Task: estimate the DFT-r2SCAN result for ZnCd3Te4 [Cm, no. 8] (remark: doubtful: it includes the strain energy of another functional's geometry).
Answer: heat of formation -0.5 eV/atom

Q: What does DFT-PBEsol give for Ni4PdCo [Cm, no. 8]?
A: The near-Fermi-level density of states (DOS, window half-width ≈ 0.4 eV) is 1.309 states/eV per atom, the spin polarisation of the electronic states near the Fermi level is -68.28 % and the largest atomic spin magnetic moment is 1.842 Bohr magnetons.